Relaxed structures from a DFT study of Zr on Si's site next to interstitial O in SiO2 (P3221)

They can include metastable forms and reference structures, such as a clean host or a free molecule. Learned potentials proposed many of the starting structures, and made any amorphous part.

A periodic cell (O97Si47Zr, charge -1, net moment 1 μB), relaxed in HSE06:
145
Lattice="-12.2981 4.2602 0 -2.4596 -12.7805 0 7.3788 4.2602 10.8321" pbc="T T T"
Si -8.521 -6.269 0.018
Si -8.518 2.324 0.02
Si -13.485 -6.162 0.093
Si -11.055 -2.066 0.052
O -4.703 -1.423 0.469
O -2.177 -6.035 0.643
O -12.069 2.425 0.644
O -4.639 -10.257 0.658
O -7.086 -6.052 0.707
O -12.02 -5.911 0.703
O -9.648 -1.71 0.724
O -7.064 2.488 0.684
O -2.303 -2.402 1.033
O -7.119 -2.307 0.98
O -9.567 -6.77 1.132
O -4.62 -6.79 1.115
O -4.605 1.708 1.111
O -9.554 1.783 1.138
O -12.041 -2.715 1.152
O -2.185 -10.89 1.273
Si -3.769 -2.068 1.608
Si -1.167 -6.575 1.787
Si -10.993 -6.475 1.809
Si -6.038 -6.542 1.831
Si -8.518 -2.208 1.751
Si -11.012 1.998 1.777
Si -6.038 1.953 1.796
Si -3.672 -10.714 1.865
O -4.458 -3.428 2.107
O -11.541 -7.844 2.444
O -8.944 -3.633 2.387
O -6.538 -7.917 2.502
O -1.749 -7.915 2.45
O -11.474 0.629 2.472
O -6.555 0.581 2.453
O -1.713 0.677 2.505
O -0.984 -5.438 2.916
O -3.624 -1.077 2.876
O 1.346 -1.106 2.903
O -3.668 -9.594 3.027
O -10.855 -5.359 2.958
O -5.889 -5.422 2.978
O -8.431 -1.157 2.972
O -5.921 3.051 2.966
Si -4.941 -4.198 3.431
Si -7.51 -8.552 3.624
Si -2.659 -8.498 3.644
Si -0.096 -4.289 3.614
Si -9.877 -4.236 3.563
Si -7.473 -0.044 3.62
Si -2.679 -0.002 3.608
Si -10.004 4.264 3.575
O -8.534 -7.442 4.175
O -3.596 -4.711 4.16
O -10.783 -3.084 4.228
O -3.505 -7.31 4.31
O -1.048 -3.176 4.283
O -8.393 1.092 4.292
O -3.627 1.105 4.294
O 1.355 1.109 4.264
O -5.825 -3.232 4.365
O -1.696 -9.169 4.744
O -8.954 -4.89 4.7
O -6.525 -0.712 4.737
O -1.776 -0.709 4.74
O -9.042 3.605 4.686
O 0.876 -4.878 4.755
O -4.151 3.622 4.826
Si -3.26 -5.945 5.155
Si -8.504 -6.305 5.336
Si 1.448 -6.235 5.395
Si -5.987 -2.052 5.446
Si -1.196 -2.047 5.424
Si 1.28 2.244 5.406
Si -8.532 2.257 5.395
Si -3.676 2.217 5.466
O -1.752 -5.936 5.743
O -7.04 -6.19 5.92
O -9.385 -1.695 6.005
O 2.734 2.492 6.041
O -4.567 -1.728 6.12
O 0.246 -1.73 6.069
O -2.207 2.38 6.086
O -7.107 2.524 6.09
O -4.251 -5.801 6.373
O 2.722 -2.448 6.535
O -7.09 6.043 6.491
O 0.517 -6.739 6.613
O -2.171 -2.556 6.611
O -6.998 -2.517 6.614
O -4.69 1.742 6.626
O 0.276 1.741 6.555
Si -1.006 -6.465 7.09
Si -8.471 -2.268 7.206
Si 1.289 -2.186 7.213
Si -1.17 1.924 7.234
Si 3.777 2.01 7.172
Zr -5.737 -6.715 7.291
Si -3.604 -2.261 7.298
Si -6.155 1.946 7.258
O -1.539 4.803 7.329
O -1.605 -7.797 7.73
O -9.053 -3.658 7.756
O -6.678 0.515 7.788
O -1.637 0.507 7.841
O 3.296 0.626 7.841
O 0.838 -3.566 7.898
O -4.221 4.448 7.935
O -4.185 -3.568 8.007
O -1.048 -5.318 8.235
O 1.364 -1.046 8.348
O 3.85 3.128 8.33
O 3.833 -5.482 8.439
O -3.517 -1.143 8.453
O -6.202 2.927 8.539
O -1.083 2.938 8.478
O -5.976 -5.397 8.704
Si -0.356 4.422 8.704
Si 2.345 -8.521 8.95
Si -0.134 -4.236 8.991
Si -7.565 -0.022 9.025
Si 2.326 0.07 9.006
Si -2.559 -0.008 9.053
Si -5.215 4.078 9.107
Si -5.067 -4.187 9.209
O 1.451 -7.372 9.628
O 3.807 -3.109 9.622
O 1.435 1.262 9.602
O -6.079 5.339 9.637
O -1.119 5.562 9.622
O -1.061 -3.109 9.673
O -3.476 1.167 9.659
O -6.035 -3.048 9.809
O 0.668 3.82 9.929
O 5.779 3.635 10.07
O 0.759 -4.913 10.153
O -1.629 -0.607 10.226
O 3.222 -0.614 10.166
O -6.626 -0.547 10.228
O -4.057 -4.727 10.356
O -4.368 3.546 10.376
Si 1.229 2.507 10.627
Si 1.312 -6.279 10.796
Si 3.755 -1.997 10.795
Si 6.183 2.238 10.757

A periodic cell (O97Si47Zr, charge -2), relaxed in HSE06:
145
Lattice="-12.2981 4.2602 0 -2.4596 -12.7805 0 7.3788 4.2602 10.8321" pbc="T T T"
Si -6.038 -10.489 0.01
Si -6.111 -2.035 0.038
Si -10.991 -1.869 0.009
Si -8.532 2.169 0.124
O -4.598 -10.14 0.631
O -12.05 -6.083 0.554
O -7.176 -6.001 0.634
O -2.246 -6.015 0.674
O -4.646 -1.78 0.65
O -9.565 -1.665 0.738
O -7.035 2.306 0.693
O -12.011 2.398 0.67
O -9.601 -6.824 1.139
O -4.721 -6.756 1.095
O -2.178 -2.566 1.13
O -12.049 -2.402 1.105
O -7.119 -2.535 1.192
O -4.543 1.775 1.199
O -2.171 -10.879 1.253
O -9.52 1.618 1.283
Si -11.067 -6.54 1.743
Si -3.642 -10.633 1.84
Si -6.155 -6.504 1.781
Si -1.2 -6.506 1.798
Si -3.616 -2.293 1.789
Si -10.997 1.945 1.835
Si -8.556 -2.237 1.857
Si -6.006 1.926 1.854
O -6.662 -7.885 2.433
O -1.665 -7.903 2.431
O -4.188 -3.638 2.44
O -1.77 0.757 2.393
O -11.561 -7.889 2.466
O 0.774 -3.67 2.514
O -9.103 -3.612 2.477
O -6.453 0.541 2.548
O -10.981 -5.38 2.867
O -6.091 -5.365 2.906
O -3.483 -1.159 2.927
O -3.607 -9.544 3.018
O -1.111 -5.402 2.971
O 1.358 -1.15 2.958
O -8.421 -1.133 3.024
O -6.019 3.088 2.964
Si -7.531 -8.561 3.615
Si -10.034 -4.305 3.599
Si -5.11 -4.29 3.606
Si -0.174 -4.297 3.649
Si -2.583 0.013 3.56
Si -10.017 4.252 3.62
Si -2.635 -8.397 3.65
Si -7.461 -0.021 3.676
O -6.063 -3.133 4.231
O -8.487 -7.478 4.307
O -3.439 -7.205 4.267
O -10.958 -3.182 4.291
O -1.087 -3.153 4.313
O -3.571 1.013 4.331
O 1.361 1.127 4.29
O -8.37 1.159 4.284
O -1.487 -0.58 4.583
O -1.663 -9.118 4.737
O -9.112 -4.985 4.722
O -4.186 -4.942 4.698
O -4.101 3.521 4.678
O 0.78 -4.932 4.784
O -9.073 3.621 4.769
O -6.597 -0.657 4.868
Si -8.536 -6.32 5.439
Si 1.26 -6.319 5.443
Si -6.071 -2.071 5.438
Si -1.06 -1.922 5.352
Si -3.626 2.196 5.436
Si -8.501 2.276 5.44
Si 1.313 2.305 5.396
Si -3.909 -6.27 5.657
O -4.596 -1.87 6.016
O 0.419 -1.746 5.97
O 2.775 2.546 6.03
O -7.117 -6.033 6.066
O -9.582 -1.837 6.104
O -2.164 2.342 6.077
O -7.08 2.577 6.126
O -4.889 -7.495 6.206
O -2.373 -6.101 6.252
O 0.199 -6.771 6.558
O -7.081 -2.545 6.612
O 2.801 -2.521 6.594
O -2.054 -2.192 6.564
O -4.662 1.749 6.583
O 0.346 1.842 6.596
O -7.119 5.998 6.587
O -4.79 -5.412 7.018
Si -6.025 -6.69 7.155
Si 1.33 -2.261 7.196
Si -3.524 -2.056 7.214
Si -1.111 2.035 7.242
Si 3.74 2.029 7.216
Si -1.24 -6.538 7.26
Si -8.539 -2.29 7.254
Si -6.092 1.987 7.269
O -4.355 4.626 7.593
O 0.769 -3.628 7.833
O -6.669 0.578 7.804
O -9.039 -3.672 7.901
O 3.167 0.666 7.854
O -1.596 -7.924 7.999
O -1.453 0.673 8.016
O -3.608 -0.721 8.124
O -3.768 -3.271 8.157
O -1.075 -5.406 8.4
O 3.801 -5.41 8.395
O 1.364 -1.144 8.358
O 3.814 3.138 8.388
O -1.109 3.19 8.359
O -6.027 2.959 8.547
O -3.923 6.748 8.656
Zr -5.176 -4.477 8.853
Si -5.087 4.235 8.95
Si -0.15 -4.259 9.006
Si -7.567 0.013 9.019
Si 2.271 0.011 9.017
Si -2.591 0.124 9.013
Si 2.331 -8.552 9.061
Si -0.162 4.263 9.079
O 3.785 -3.092 9.63
O -6.33 -3.039 9.646
O 1.438 -7.387 9.726
O -1.074 -3.123 9.652
O 1.323 1.118 9.699
O -3.455 1.293 9.681
O -6.089 5.296 9.656
O -1.11 5.383 9.722
O 0.786 -4.881 10.164
O -1.841 -0.686 10.184
O 3.215 -0.605 10.165
O -6.634 -0.518 10.22
O 5.705 3.565 10.202
O -4.083 3.761 10.153
O 0.717 3.599 10.258
O -4.132 -4.948 10.451
Si -6.179 -1.964 10.804
Si -1.238 -2.031 10.814
Si 3.708 -1.996 10.813
Si 6.232 2.163 10.798
